DFT results

1. SiH3N(CH3)2 adsorbate on the Si termination of NiSi2(111) with an existing CH2CHCH2 adlayer (5.2 CH2CHCH2 nm⁻²), simulation cell of 1.15 nm² in the surface plane: rev-vdW-DF2 (remark: the surface itself rearranges; the layer has a lower arrangement that the search missed; the search may have missed a lower arrangement of the layer) intra-adsorbate C–N bond length 1.46 Å, intra-adsorbate N–Si bond length 1.74 Å, longest Si–H bond in the adsorbed species 1.50 Å